FeInO$_{8}$Ta$_{2}$ [Cm, #8] by r2SCAN -> largest on-site spin moment 4.141 Bohr magnetons, median energy of optical excitations 7.219 eV, formation energy referenced to the C2/m phases of InTaO$_{4}$ and FeTaO$_{4}$ 16.33 meV per atom
NiO$_{4}$W (001) surface [P2$_{1}$/c, #14], 5.0 Å thin film by PBEsol -> largest on-site spin moment 1.491 Bohr magnetons
CdCl$_{6}$InTi [P312, #149] by LDA -> largest on-site spin moment 0.845 Bohr magnetons
Ni2Mo3O8 [P63mc], Nb substituting for Mo, 1 in 6 by PBE0-1/3 -> largest on-site spin moment 1.790 Bohr magnetons
lacunar spinel V4GaSe8 [F-43m], (001) surface, 10.0 Å film by HSE06 (remark: doubtful: the cells may differ in a second way, such as a distortion that only some of them made, so their differences needn't come from the stated change) -> largest on-site spin moment 1.975 Bohr magnetons
Br$_{6}$CrCs$_{2}$K [Fm$\bar{3}$m, #225] by PBEsol -> largest on-site spin moment 2.841 Bohr magnetons, VRH Poisson's ratio 0.309, longitudinal sound speed in the polycrystalline material 2.596 km/s, v$_{t}$ (polycrystal) 1.365 km/s, Debye temperature from elastic constants 140.0 K